DFT results

compound	space group	system	theory	remark	result
full-Heusler Co2MnGa	-	(001) face	DFT (r2SCAN)	on the Co side of (001), with the saddle 0.18 eV below the gas	Ea(H2O(g) dissociative adsorption, r2SCAN) 0.00 eV
rhombohedral Zr4CN3	R-3m, no. 166	(01-18) face	DFT (r2SCAN)	on (01−18), with the saddle 0.53 eV below the gas	Ea(H2O(g) dissociative adsorption, r2SCAN) 0.00 eV
tetragonal Hf4ZrN4	I4/m, no. 87	(001) face	DFT (r2SCAN)	on (001), with the saddle 0.61 eV below the gas	Ea(H2O(g) dissociative adsorption, r2SCAN) 0.00 eV
NiAs-type CuSn	-	(10-10) face	DFT (r2SCAN)	on (10−10), nearest to Cu and Sn	Ea(H2O(g) dissociative adsorption, r2SCAN) 0.88 eV; r2SCAN activation energy for dissociation of adsorbed H2O 1.08 eV; ETS for H2O dissociation in r2SCAN 0.88 eV; energy of dissociatively adsorbed H2O with adjacent fragments, using the r²SCAN functional 0.07 eV
orthorhombic Co6Ge2B	Amm2, no. 38	(102) face	DFT (r2SCAN)	on the CoB side of (102), next to Co	Ea(H2O(g) dissociative adsorption, r2SCAN) 0.33 eV; r2SCAN activation energy for dissociation of adsorbed H2O 0.80 eV; ETS for H2O dissociation in r2SCAN 0.328 eV; energy of dissociatively adsorbed H2O with adjacent fragments, using the r²SCAN functional -0.42 eV
tetragonal ZrTaSb	I4/mmm, no. 139	(001) face	DFT (r2SCAN)	on (001), next to Zr	Ea(H2O(g) dissociative adsorption, r2SCAN) 0.36 eV; r2SCAN activation energy for dissociation of adsorbed H2O 1.08 eV; ETS for H2O dissociation in r2SCAN 0.36 eV; energy of dissociatively adsorbed H2O with adjacent fragments, using the r²SCAN functional -1.05 eV
rhombohedral TiTa4S10	R3m, no. 160	(0001) face	DFT (r2SCAN)	on the second side of (0001), next to S	Ea(H2O(g) dissociative adsorption, r2SCAN) 2.47 eV; energy of dissociatively adsorbed H2O with adjacent fragments, using the r²SCAN functional 1.94 eV; ETS for H2O dissociation in r2SCAN 2.468 eV
tetragonal Fe2Ni5Ga	P4/mmm, no. 123	(112) face	DFT (r2SCAN)	on (112), O next to Fe, H to Fe and Ni	Ea(H2O(g) dissociative adsorption, r2SCAN) 0.16 eV; r2SCAN activation energy for dissociation of adsorbed H2O 0.74 eV; ETS for H2O dissociation in r2SCAN 0.16 eV
rhombohedral Ca2Fe2Ni15	R-3m, no. 166	(0001) face	DFT (r2SCAN)	on the CaNi3 side of (0001), with the saddle 0.43 eV below the gas	Ea(H2O(g) dissociative adsorption, r2SCAN) 0.00 eV
VFe2B4	Immm	(001) surface	DFT (r2SCAN)	on (001), O next to Fe, H to B and Fe	Ea(H2O(g) dissociative adsorption, r2SCAN) 0.40 eV; r2SCAN activation energy for dissociation of adsorbed H2O 0.96 eV; ETS for H2O dissociation in r2SCAN 0.403 eV
Ti2TaMo2	R-3m	(11-20) surface	DFT (r2SCAN)	on (11−20), with the saddle 0.74 eV below the gas	Ea(H2O(g) dissociative adsorption, r2SCAN) 0.00 eV
TiIrGe	Pnma	(100) surface	DFT (r2SCAN)	on (100), with the saddle 0.60 eV below the gas	Ea(H2O(g) dissociative adsorption, r2SCAN) 0.00 eV